compound; space group; functional; theoretical bandgap [eV]
IrGa2Al6; P-62m; HSE06; 0.00